Computed values

Ge substituting for Au in NbAu2 (P6/mmm) (1 in 18) was studied in DFT-r2SCAN, where its lattice constant a equals 4.642 Å, its lattice constant c equals 2.766 Å, its mean distance from the doped site to its 11 nearest neighbours equals 2.864 Å and its change in volume per atom equals -0.031 %. Within DFT-r2SCAN, Ni$_2$SrF$_6$ (C2/m) is found to have a lattice constant a of 5.237 Å, a lattice constant b of 9.060 Å, a lattice constant c of 5.242 Å, a density of 4.259 g/cm³, a mean distance to the nearest neighbour of 2.051 Å and a mean distance from Sr to its 6 nearest neighbours of 2.434 Å. Within DFT-r2SCAN, the O$_{C}$ defect (next to 6 W) in W$_3$Ti$_2$C$_2$N$_3$ (P3m1) (1 of 8 replaced) is found to have a lattice constant a of 2.902 Å, a lattice constant c of 14.05 Å, a mean distance from the doped site to its 6 nearest neighbours of 2.233 Å and a change in volume per atom of 0.156 %. ordered Zr$_{0.5}$Ti$_{0.5}$Te$_2$ (C2/m) was studied in r2SCAN+D3(BJ), where its lattice constant a equals 14.89 Å, its lattice constant b equals 3.878 Å, its lattice constant c equals 13.44 Å, its density equals 6.229 g/cm³, its mean distance to the nearest neighbour equals 2.810 Å and its β of the conventional cell equals 116.9 °. Within r2SCAN+rVV10, the Ni$_{Sb}$ defect (next to 3 Se and 3 Te) in Sb$_2$Se$_2$Te (R3m) (1 of 14 replaced) is found to have a lattice constant a of 4.080 Å, a lattice constant c of 29.54 Å, a mean distance from the doped site to its 6 nearest neighbours of 2.689 Å and a change in volume per atom of -2.414 %. The Y$_{Ta}$ defect in wolframite-type TaGaO$_4$ (P2/c) (1 of 4 replaced) was studied in DFT-r2SCAN, where its lattice constant a equals 4.674 Å, its lattice constant b equals 5.603 Å, its lattice constant c equals 5.069 Å, its mean distance from the doped site to its 6 nearest neighbours equals 2.238 Å and its change in volume per atom equals 4.244 %. The Hf$_{Nb}$ defect (site 1 of 5) in V$_3$Nb$_5$C$_3$N$_5$ (P3m1) (5% Hf doping) was studied in DFT-r2SCAN, where its lattice constant a equals 2.927 Å, its lattice constant c equals 22.23 Å, its mean distance from the doped site to its 6 nearest neighbours equals 2.254 Å and its change in volume per atom equals 0.351 %. The Sn$_{Al}$ defect (site 1 of 4) in Al$_2$GaAsSb$_2$ (P3m1) (1 of 16 replaced) was studied in DFT-r2SCAN, where its lattice constant a equals 4.264 Å, its lattice constant c equals 20.93 Å, its mean distance from the doped site to its 4 nearest neighbours equals 2.714 Å and its change in volume per atom equals 1.289 %. Within DFT-r2SCAN, ordered Y$_2$AgIn$_{0.5}$Ga$_{0.5}$ (R$\bar{3}$m) is found to have a lattice constant a of 5.171 Å, a lattice constant c of 25.28 Å, a density of 6.433 g/cm³, a mean distance to the nearest neighbour of 3.106 Å and a shortest distance between two atoms of 3.057 Å. Within DFT-PBEsol, the La$_{Ti}$ defect in cubic TiS$_2$ (Fd$\bar{3}$m) (1 of 16 replaced) is found to have a lattice constant a of 9.777 Å, a mean distance from the doped site to its 6 nearest neighbours of 2.789 Å and a change in volume per atom of 4.901 %. Within DFT-r2SCAN, Y$_2$SrO$_4$ (Fd$\bar{3}$m) is found to have a lattice constant a of 9.779 Å. The Ge$_{Hg}$ defect in metacinnabar (HgS) (1 of 16 replaced) was studied in DFT-r2SCAN, where its lattice constant a equals 5.935 Å, its mean distance from the doped site to its 4 nearest neighbours equals 2.567 Å and its change in volume per atom equals 0.329 %. The Al$_{Ge}$ defect in Ti$_5$Ge$_3$ (P6$_3$/mcm) (1 of 12 replaced) was studied in DFT-r2SCAN, where its lattice constant a equals 7.557 Å, its lattice constant c equals 5.202 Å, its mean distance from the doped site to its 11 nearest neighbours equals 2.764 Å and its change in volume per atom equals 0.392 %. The Na$_{Ba}$ defect (8-fold site) in Sn$_2$Ba$_3$O$_7$ (P2/m) (1 of 6 replaced) was studied in DFT-r2SCAN, where its lattice constant a equals 4.177 Å, its lattice constant b equals 4.053 Å, its lattice constant c equals 10.96 Å and its change in volume per atom equals -3.788 %. ZrSn3S5Se3 (P3m1) was studied in r2SCAN+D3(BJ), where its lattice constant a equals 3.724 Å and its lattice constant c equals 24.20 Å. AgYS$_2$ (C2) was studied in DFT-r2SCAN, where its lattice constant a equals 6.834 Å, its lattice constant b equals 4.068 Å, its lattice constant c equals 6.509 Å, its density equals 4.873 g/cm³, its mean distance to the nearest neighbour equals 2.650 Å and its β of the conventional cell equals 100.7 °.